{"formula": "GaSF", "sg": "P3m1, no. 156", "case": "at a pressure of 2 GPa", "xc": "LDA", "electron effective mass [electron masses]": 0.26}
{"formula": "Pd₂P", "sg": "Cmc2₁, no. 36", "xc": "PBEsol", "bulk modulus [GPa]": 166}
{"formula": "CaNiO₂", "sg": "P4/mmm, no. 123", "case": "at a pressure of 12 GPa", "xc": "HSE06", "largest spin moment on one atom [μB]": 0.000}
{"formula": "CsCdCO3H", "sg": "P-6m2", "xc": "vdW-DF-cx", "remark": "doubtful", "hole mass (harmonic mean over directions) [m_e]": 3.810}